First-principles data

At the HSE06 level, a nickel interstitial in zincblende CSi (Δμ_i = 0 for all elements, relative to the elemental phases) (remark: a lower state may be missing; a hybrid suits this metal reservoir poorly; not checked against measurements) shows a formation energy for E_F in the middle of the band gap of 3.48 eV, an equilibrium charge state for a mid-gap Fermi level of 0.00 e, an energy of formation for net charge +1 with the electron chemical potential at the VBM of 2.82 eV and an energy of formation for net charge 0 with the electron chemical potential at the VBM of 3.48 eV. According to rev-vdW-DF2 with HSE06 band edges, a lanthanum atom occupying a zirconium lattice site in ordered Hf0.5Zr0.5O2 (P-1) (ordered alloy, chemical potentials referenced to the elemental phases) (remark: not checked against measurements) has a formation energy for E_F in the middle of the band gap of 2.10 eV and an equilibrium charge state for a mid-gap Fermi level of -1 e. According to r2SCAN with HSE06 band edges, a carbon interstitial in hexagonal La2O3 (P-3m1) (Δμ_i = 0 for all elements, relative to the elemental phases) (remark: a lower state may be missing; not checked against measurements) has a formation energy for E_F in the middle of the band gap of 3.56 eV and an equilibrium charge state for a mid-gap Fermi level of 4 e. At the r2SCAN+rVV10 with HSE06 band edges level, interstitial Mg in 2H-MoSe2 (P63/mmc) (with the pure elements as reservoirs) (remark: a lower state may be missing; not checked against measurements) shows a formation energy for E_F in the middle of the band gap of 0.21 eV and an equilibrium charge state for a mid-gap Fermi level of 2 e. According to rev-vdW-DF2 with HSE06 band edges, a substitutional manganese atom in C (Fd-3m) (Δμ_i = 0 for all elements, relative to the elemental phases) (remark: not converged with the cell's size; not checked against measurements) has a formation energy for E_F in the middle of the band gap of 7.00 eV and an equilibrium charge state for a mid-gap Fermi level of 0.00 e. At the rev-vdW-DF2 with HSE06 band edges level, an iodine atom occupying a tellurium lattice site in TeZn (F-43m) (Δμ_i = 0 for all elements, relative to the elemental phases) (remark: not checked against measurements) shows a formation energy for E_F in the middle of the band gap of 0.66 eV and an equilibrium charge state for a mid-gap Fermi level of 1 e. According to HSE06, a carbon interstitial in monoclinic O2Zr (Δμ_i = 0 for all elements, relative to the elemental phases) (remark: a lower state may be missing; not checked against measurements) has a formation energy for E_F in the middle of the band gap of 3.55 eV, an equilibrium charge state for a mid-gap Fermi level of 2 e, an energy of formation for net charge +4 with the electron chemical potential at the VBM of -6.59 eV, an energy of formation for net charge +2 with the electron chemical potential at the VBM of -1.72 eV and an energy of formation for net charge 0 with the electron chemical potential at the VBM of 5.65 eV. According to r2SCAN with HSE06 band edges, a tantalum atom occupying a hafnium lattice site in polar orthorhombic HfO2 (Pca21) (Δμ_i = 0 for all elements, relative to the elemental phases) (remark: not checked against measurements) has a formation energy for E_F in the middle of the band gap of 1.92 eV and an equilibrium charge state for a mid-gap Fermi level of 1 e. According to r2SCAN with HSE06 band edges, Al on Sr's site in cubic SrTiO3 (Pm-3m) (with the pure elements as reservoirs) (remark: not checked against measurements) has a formation energy for E_F in the middle of the band gap of 1.48 eV and an equilibrium charge state for a mid-gap Fermi level of 1 e. According to rev-vdW-DF2 with HSE06 band edges, an indium atom occupying an aluminum lattice site in rhombohedral AlF3 (Δμ_i = 0 for all elements, relative to the elemental phases) (remark: not converged with the cell's size; not checked against measurements) has a formation energy for E_F in the middle of the band gap of 4.97 eV and an equilibrium charge state for a mid-gap Fermi level of 0.00 e. According to HSE06, a copper interstitial in 2H-Se2W (P63/mmc) (Δμ_i = 0 for all elements, relative to the elemental phases) (remark: a lower state may be missing; not checked against measurements) has a formation energy for E_F in the middle of the band gap of 1.41 eV, an equilibrium charge state for a mid-gap Fermi level of 1 e and an energy of formation for net charge +1 with the electron chemical potential at the VBM of 0.65 eV. According to rev-vdW-DF2 with HSE06 band edges, a beryllium atom occupying an aluminum lattice site in CuAu-ordered Ga0.5Al0.5As (ordered alloy, chemical potentials referenced to the elemental phases) (remark: not checked against measurements) has a formation energy for E_F in the middle of the band gap of 0.48 eV and an equilibrium charge state for a mid-gap Fermi level of -1 e. According to rev-vdW-DF2 with HSE06 band edges, a phosphorus atom occupying an yttrium lattice site in rhombohedral FOY (Δμ_i = 0 for all elements, relative to the elemental phases) (remark: not checked against measurements) has a formation energy for E_F in the middle of the band gap of 6.09 eV and an equilibrium charge state for a mid-gap Fermi level of 2 e. At the HSE06 level, a ruthenium atom occupying a cadmium lattice site in wurtzite CdSe (P63mc) (Δμ_i = 0 for all elements, relative to the elemental phases) (remark: a hybrid suits this metal reservoir poorly; not checked against measurements) shows a formation energy for E_F in the middle of the band gap of 2.51 eV, an equilibrium charge state for a mid-gap Fermi level of 0.00 e, an energy of formation for net charge +2 with the electron chemical potential at the VBM of 1.43 eV, an energy of formation for net charge +1 with the electron chemical potential at the VBM of 1.86 eV and an energy of formation for net charge 0 with the electron chemical potential at the VBM of 2.51 eV. According to r2SCAN+rVV10 with HSE06 band edges, P on Mo's site in 2H-MoS2 (P63/mmc) (with the pure elements as reservoirs) (remark: not checked against measurements) has a formation energy for E_F in the middle of the band gap of 5.04 eV and an equilibrium charge state for a mid-gap Fermi level of -1 e. According to r2SCAN with HSE06 band edges, a platinum atom occupying a tantalum lattice site in B-O5Ta2 (C2/c) (dopant-favourable growth limit, (Δμ_Pt, Δμ_Ta) = (0, -8.07) eV with respect to the elements) (remark: not checked against measurements) has a formation energy for E_F in the middle of the band gap of 1.39 eV.